Ca3PdBr4 (P-3m1) | HSE06 | computed band gap 1.0 eV
Ra2PdTeO6 (Fm-3m) | HSE06 | computed band gap 1.3 eV
Li2BaSrI6 (Amm2) | HSE06 | computed band gap 4.1 eV
Ca2Ir2Al (C2/c), spin polarization neglected | r2SCAN | density 7.83 g/cm³ | cohesive energy 5.08 eV/atom | states at Fermi level 0.48 per eV per atom
LiCaVO4 (P1) | r2SCAN | density 3.12 g/cm³ | cohesive energy 5.69 eV/atom
TlTeBrF6 (R3m), start: HSE06 | GW (G₀W₀@HSE06) | computed band gap 4.8 eV
colquiriite-type LiCaCrF6, ion: Ca, by: vacancy | the learned potential PET-OMat (on structures that it relaxed and DFT didn't) | migration barrier for Ca by vacancies, by a learned potential 1.46 eV | migration barrier for Ca by vacancies in all three directions, by a learned potential 1.82 eV
Rb2CuMnCl6 (I4/mmm) | r²SCAN+U+rVV10 | largest atomic moment 4.28 μB | magnetisation 0.19 T | size of the spin polarisation at Fermi level 100 % | lead of parallel spins over the best other order 12 meV per magnetic atom